Simulation summary

crystal & case & theory & remark & log10 of the site-normalized net reaction rate in s⁻¹ at 150 °C, with competing channels neglected & log10 of the site-normalized net reaction rate in s⁻¹ at 250 °C, with competing channels neglected & log10 of the site-normalized net reaction rate in s⁻¹ at 350 °C, with competing channels neglected & log10 of the site-normalized net reaction rate in s⁻¹ at 450 °C, with competing channels neglected \\
\hline
amorphous Al2O3 with 7.2 OH per nm² & reaction Si2H6 → SiH2(SiH3)* + H*, 1.11 nm² cell, gas at 10 Pa & transition-state theory on r2SCAN+rVV10 & this method missed its lab check on sticking probabilities; a lower path may exist; a product has no bond to the surface, and might desorb; includes a surface proton's move; one patch of a glass that a learned potential made; the product can fall back, so it assumes a further step that takes 1 s; the saddle may be that of another motion; the slab has a lower form; with estimated vibrations & -10.2 & -10.8 & -11.2 & -11.5 \\